DFT results

With rev-vdW-DF2, we obtain for an ordered monolayer of the silanetriol C12H28O3Si (O-H* + R-Si(OH)3 → O-Si(OH)2R* + H2O, R = dodecyl) on m-ZrO2(-111) (hydroxylated, 4.5 bridging OH per nm²) (4.51 molecules per nm², 2 per cell) (remark: not checked against measurements; the silanes aren't cross-linked; includes a rearrangement of the surface) a reaction energy per molecule (from the uncoated surface and the gas, negative if favourable) of -1.92 eV and a reaction energy per area (from the uncoated surface and the gas, negative if favourable) of -8.6 eV/nm². With r2SCAN+rVV10 on rev-vdW-DF2 geometries, we obtain for an ordered monolayer of the sulfonic acid C8H18O3S (R-SO3H → RSO3* + ½ H2, R = octyl) on bare Al(111) (3.63 molecules per nm², 1 per cell) (remark: not checked against measurements; a thicker slab binds a little more weakly) a reaction energy per molecule (from the uncoated surface and the gas, negative if favourable) of -2.75 eV. Calculations on an ordered monolayer of the carboxylic acid C19H38O2 (R-COOH → RCOO* + H*, R = octadecyl, H* on a surface anion) on bare tetragonal SrTiO3(001), SrO-ended (4.95 molecules per nm², 3 per cell) with rev-vdW-DF2 (remark: not checked against measurements) yield a reaction energy per molecule (from the uncoated surface and the gas, negative if favourable) of -3.43 eV and a reaction energy per area (from the uncoated surface and the gas, negative if favourable) of -17.0 eV/nm². Calculations on an ordered monolayer of the thiol C6H6S (R-SH → RS* + ½ H2, R = phenyl) on bare Ni(111) (3.21 molecules per nm², 1 per cell) with r2SCAN+rVV10 on rev-vdW-DF2 geometries (remark: not checked against measurements; a ring has leant over, and binds through its carbons) yield a reaction energy per molecule (from the uncoated surface and the gas, negative if favourable) of -2.25 eV. With optB88-vdW on rev-vdW-DF2 geometries, we obtain for an ordered monolayer of the amine C8H19N (R-NH2 → RNH2*, R = octyl) on clean Ta-terminated θ-TaN(0001) (4.48 molecules per nm², 1 per cell) (remark: not checked against measurements; the uncoated surface has a lower, rebuilt form) a reaction energy per molecule (from the uncoated surface and the gas, negative if favourable) of -1.97 eV. Calculations on an ordered monolayer of the amine C10H6F17N (R-NH2 → RNH2*, R = 1H,1H,2H,2H-perfluorodecyl) on bare CoSi2(111), ending in a Si-Co-Si trilayer (3.28 molecules per nm², 2 per cell) with BEEF-vdW on rev-vdW-DF2 geometries (remark: not checked against measurements) yield a reaction energy per molecule (from the uncoated surface and the gas, negative if favourable) of -1.32 eV and a work function of the uncoated surface of 5.37 eV. Calculations on an ordered monolayer of the sulfonic acid C8H18O3S (R-SO3H → RSO3* + H*, R = octyl, H* on a surface anion) on pristine (010) surface of β-Ga2O3 (2.91 molecules per nm², 2 per cell) with optB88-vdW on rev-vdW-DF2 geometries (remark: not checked against measurements; the uncoated surface has a lower, rebuilt form) yield a reaction energy per molecule (from the uncoated surface and the gas, negative if favourable) of -3.86 eV. Calculations on an ordered monolayer of the aminosilane C8H21NSi (O-H* + R-SiMe2(NMe2) → O-SiMe2R* + HNMe2, R = butyl) on hydroxylated wurtzite ZnO(0001), with 5.6 bridging OH per nm² (2.77 molecules per nm², 1 per cell) with BEEF-vdW on rev-vdW-DF2 geometries (remark: not checked against measurements; the polar slab has an unscreened field) yield a reaction energy per molecule (from the uncoated surface and the gas, negative if favourable) of -1.04 eV. Calculations on an ordered monolayer of the phosphonic acid C10H6F17O3P (R-PO(OH)2 → RPO3H* + H*, R = 1H,1H,2H,2H-perfluorodecyl, H* on a surface anion) on bare rutile SnO2(110) (2.33 molecules per nm², 1 per cell) with optB88-vdW on rev-vdW-DF2 geometries (remark: not checked against measurements; sensitive to the slab's thickness; protons moved, so the layer isn't quite the equation's product) yield a reaction energy per molecule (from the uncoated surface and the gas, negative if favourable) of -4.94 eV. With optB88-vdW on rev-vdW-DF2 geometries, we obtain for an ordered monolayer of the carboxylic acid C12H25NO2 (R-COOH → RCOO* + H*, R = 11-aminoundecyl, H* on a surface anion) on bare rutile TiO2(110) (2.61 molecules per nm², 1 per cell) (remark: not checked against measurements; sensitive to the slab's thickness) a reaction energy per molecule (from the uncoated surface and the gas, negative if favourable) of -3.09 eV. With BEEF-vdW on rev-vdW-DF2 geometries, we obtain for an ordered monolayer of the carboxylic acid C12H25NO2 (R-COOH → RCOO* + ½ H2, R = 11-aminoundecyl) on pristine Ta(110) (3.72 molecules per nm², 2 per cell) (remark: not checked against measurements; a carboxylate has bent over, and binds through its carbon too) a reaction energy per molecule (from the uncoated surface and the gas, negative if favourable) of -3.71 eV. With optB88-vdW on rev-vdW-DF2 geometries, we obtain for an ordered monolayer of the phosphonic acid C6H6F9O3P (R-PO(OH)2 → RPO3H* + H*, R = 1H,1H,2H,2H-perfluorohexyl, H* on a surface anion) on unmodified GaN (10-10) surface (2.03 molecules per nm², 1 per cell) (remark: not checked against measurements; protons moved, so the layer isn't quite the equation's product) a reaction energy per molecule (from the uncoated surface and the gas, negative if favourable) of -5.98 eV.